{"compound": "B1 MgO with 2 of its Mg atoms replaced by Al and 1 Mg site left vacant, in 16 formula units", "system": "lowest-energy configuration found, zero stress, space group I4/mmm, pseudocubic axes with a ≤ b ≤ c", "method": "r2SCAN+rVV10", "remark": "not checked against measurements", "lattice constant a [Å]": 4.152, "unit cell parameter b [Å]": 4.157, "c [Å]": 4.157, "unit-cell volume per formula unit (V/Z) [Å³]": 17.94}